Calculated properties

PBE+D3(BJ) run on Li2VF6 [P-3m1, trigonal] finished: formation energy = -2.84 eV/atom
GGA-PBE run on rutile (TiO2) (remark: without LO-TO splitting) finished: highest zone-center phonon frequency = 771 cm-1; vs measured: highest zone-centre phonon 826 cm⁻¹ (rutile, B2g, highest Raman-active mode)